Calculated properties

| Formula | System | Theory | Remark | ²⁵Mg Fermi contact term a$_{iso}$ [MHz] | ²⁵Mg axial hyperfine parameter b (A∥ = a + 2b) [MHz] |
|---|---|---|---|---|---|
| magnesium oxide | Mg-site Cu, charge +1, spin 1, about Oh symmetry, nucleus: Mg with 6 O at 2.07 to 2.21 Å, 4.24 Å from the atom with the most spin, mean of 6 alike | DD-PBE0 on HSE06 geometries | the isotropic part lacks core polarization | -0.34 | -0.18 |
| 4H-silicon carbide | antisite C on the Si sublattice neighboring Si-site Mg, 4H polytype, charge 0, spin 1, on the hexagonal site of Si and the quasi-cubic site of Si, about C1 symmetry, nucleus: Mg with 4 C at 2.09 to 2.21 Å, part of the defect, 3.12 Å from the atom with the most spin | r2SCAN on HSE06 geometries | the ground state is unsure; the isotropic part lacks core polarization | 2.89 | -1.37 |
| ferroelectric orthorhombic hafnium oxide | Hf-site Mg neighboring Hf-site Ta, charge 0, spin 1/2, about C1 symmetry, nucleus: Mg with 7 O at 2.10 to 2.44 Å, part of the defect, 2.1 Å from the atom with the most spin | r2SCAN on HSE06 geometries | this charge is never the stable one; the electron may be partly the host's own; the isotropic part lacks core polarization | 2.72 | -0.18 |